Sc₂InN₃ (I4/mmm) by mTASK (remark: doubtful) -> conduction-band effective mass 0.37 m₀
Pd₃S (Cmcm), (100)-oriented surface, t_film = 7.3 Å by HSE06 (remark: doubtful: it includes the strain energy of another functional's geometry) -> E_surf 1.2 J m⁻²
ordered Mg₀.₅Cd₀.₅Te (Cm), Sb(Cd) defect (site 1 of 2), on 1 of 12 sublattice sites by PBEsol -> net μ_spin per cell 1 μ_B, largest local spin magnetic moment μ_spin 0.366 μ_B
SnTeS₄, Bi(Sn) defect in a sheet, on 1 of 12 sublattice sites by r²SCAN+rVV10 (remark: doubtful) -> net μ_spin per cell 1 μ_B
Ta₅RhPt₄ (P4/mmm) by r²SCAN+rVV10+SOC (remark: doubtful: it includes the strain energy of another functional's geometry) -> E_f -0.6 eV atom⁻¹
Mg₂Ga₂Al₃ (C2/m), (100)-oriented surface, t_film = 4.7 Å by mBEEF -> work function Φ 4.2 eV
RbScGeBr₆ (P312) by PBEsol (remark: without LO-TO splitting) -> highest Γ-point phonon frequency 253 cm^-1
NbNiSn (F4̄3m), (110)-oriented surface, t_film = 6.3 Å by mBEEF (remark: doubtful: it includes the strain energy of another functional's geometry) -> E_surf 1.6 J m⁻²